| compound | space group | system | theory | result |
|---|---|---|---|---|
| gamma-CuTi-type AgTi | - | +1.2% shear strain between [100] and [001] | optB88-vdW | mean density of states in a window of roughly ±0.2 eV centred on E_F 0.520 states/eV per atom; mean Fermi speed 3.673 10⁵ m/s; strain energy 0.404 meV per atom; shear stress σ_s 0.639 GPa |
| YGa | Cmcm | - | r2SCAN | mean density of states in a window of roughly ±0.2 eV centred on E_F 0.743 states/eV per atom; mean Fermi speed 3.116 10⁵ m/s |
| orthorhombic AlC4Hf2Ta | Pmmm, #47 | - | HSE06 | mean density of states in a window of roughly ±0.2 eV centred on E_F 0.086 states/eV per atom |
| rhombohedral CCr2P2 | R-3m, #166 | - | HSE06+D3(BJ) | mean density of states in a window of roughly ±0.2 eV centred on E_F 0.536 states/eV per atom; polycrystalline shear modulus in the Voigt-Reuss-Hill approximation 120.1 GPa; VRH-averaged elastic modulus E 311.6 GPa; VRH Poisson's ratio 0.297; polycrystalline P-wave velocity 8.463 km s⁻¹; aggregate shear-wave velocity V_S 4.549 km s⁻¹ |
| tetragonal Hf2Sb3Sn | P-4m2, #115 | - | TPSS | mean density of states in a window of roughly ±0.2 eV centred on E_F 0.369 states/eV per atom |
| orthorhombic NbSi | Cmcm, #63 | - | N12-SX | mean density of states in a window of roughly ±0.2 eV centred on E_F 0.401 states/eV per atom; mean Fermi speed 6.813 10⁵ m/s |
| triclinic Mo2W | P-1, #2 | +3% biaxial strain in the (010) plane, other dimensions held | LDA | mean density of states in a window of roughly ±0.2 eV centred on E_F 0.615 states/eV per atom |
| SrNiSi2 | R-3m | - | optB86b-vdW | mean density of states in a window of roughly ±0.2 eV centred on E_F 0.319 states/eV per atom; mean Fermi speed 6.396 10⁵ m/s |
| rhombohedral Cu3Mg2S4Te | R3m, #160 | +3% uniaxial strain along [0001] | LDA | mean density of states in a window of roughly ±0.2 eV centred on E_F 0.579 states/eV per atom; strain energy 4.766 meV per atom; stress along the uniaxial loading direction (positive for tension) 2.635 GPa |
| rhombohedral InRhTe2 | R-3m, #166 | on the lattice of AuRhTe2 | AM05 | mean density of states in a window of roughly ±0.2 eV centred on E_F 0.440 states/eV per atom; mean Fermi speed 5.565 10⁵ m/s |
| NbBSe | R-3m | - | HISS+SOC | mean density of states in a window of roughly ±0.2 eV centred on E_F 0.160 states/eV per atom |
| beta1-AlCu3 | - | - | HSE06 | mean density of states in a window of roughly ±0.2 eV centred on E_F 0.211 states/eV per atom; mean Fermi speed 14.95 10⁵ m/s |
| V2Fe | P-3m1 | on the lattice of V2Ru | v2-sregTM | mean density of states in a window of roughly ±0.2 eV centred on E_F 0.569 states/eV per atom |
| orthorhombic La2NiZn | Amm2, #38 | - | r²SCAN+SOC | mean density of states in a window of roughly ±0.2 eV centred on E_F 0.886 states/eV per atom; mean Fermi speed 2.474 10⁵ m/s |
| monoclinic In4Sn | C2/m, #12 | +0.75% biaxial strain in the (001) plane | PBEsol | mean density of states in a window of roughly ±0.2 eV centred on E_F 0.443 states/eV per atom; strain energy 0.839 meV per atom; half-trace of the in-plane stress tensor (compression negative) 0.695 GPa |
| HfV2B6 | P6/mmm | - | PBEsol | mean density of states in a window of roughly ±0.2 eV centred on E_F 0.364 states/eV per atom; polycrystalline shear modulus in the Voigt-Reuss-Hill approximation 236.1 GPa; VRH-averaged elastic modulus E 552.4 GPa; elastic constant C11 651.5 GPa; elastic constant C12 98.88 GPa; elastic constant C13 144.4 GPa |